r2SCAN+rVV10 gives a 6-atom Bi cluster on bare GaAs(110) (unreacted with the surface) (remark: this method missed its lab check) a heaped or upright minus flat-lying energy difference of -0.35 eV.
r2SCAN+rVV10 gives a Zn cluster of 2 atoms on the Si(111) surface, each top Si site bearing a single CH3 (before reaction with the surface) (remark: this method missed its lab check) a heaped or upright minus flat-lying energy difference of 0.11 eV.
rev-vdW-DF2 predicts that Ru3 cluster adsorbed on monolayer MoTe2 (before reaction with the surface) (remark: the same calculation in r2SCAN+rVV10 missed its lab check; rests on an intact structure that is metastable against reacting with the surface; the flat form isn't level) has a heaped or upright minus flat-lying energy difference of -0.04 eV.
PBEsol gives a 6-atom rhenium nucleus on the clean TiC(100) surface (before reaction with the surface) (remark: the same calculation in r2SCAN+rVV10 missed its lab check) a heaped or upright minus flat-lying energy difference of 1.49 eV.